DFT results

| formula | symmetry | system | functional | remark | initial-state chemical shift of the tin 3d binding energy for one atom 5.3 Å from the centre of the defect, referenced to the perfect lattice [eV] |
|---|---|---|---|---|---|
| α-SnO | P4/nmm, No. 129 | In–Y defect pair (InSn–YSn), defect charge of 0 | r2SCAN | such values missed their lab check, which had only other elements | 0.03 |